Simulation summary

Mg6Rh8ZnCd (space group Cmmm); MACE-MPA-0 (machine-learned potential); bulk modulus B: 113 GPa
α-quartz SiO<sub>2</sub> (space group P3<sub>2</sub>21, trigonal), shear strain of +2.4% between the [11-20] and [0001] directions; HSE06; absorption edge at α = 10 μm⁻¹: 9.633 eV; reflectance at 589 nm: 3.709 %; n(589 nm): 1.477; k (589 nm): 0.000; n(193 nm): 1.562; k (193 nm): 0.000 [measured: unstrained SiO2 (quartz, P3121): refractive index = 1.54 (at 633 nm)]
rhombohedral Co<sub>5</sub>Pd<sub>3</sub> (space group R3m, rhombohedral); PET-OMat-S (machine-learned potential); softest optical mode frequency at q = 0 (negative if unstable): 46.49 cm-1
rhombohedral Pd<sub>3</sub>AgCu<sub>2</sub>Au<sub>2</sub> (space group R3m, rhombohedral); SevenNet-0 (machine-learned potential); elastic stiffness constant C<sub>11</sub>: 178.9 GPa; elastic stiffness constant C<sub>12</sub>: 129.4 GPa; elastic stiffness constant C<sub>13</sub>: 94.66 GPa; elastic stiffness constant C<sub>33</sub>: 190.8 GPa; elastic stiffness constant C<sub>44</sub>: 13.59 GPa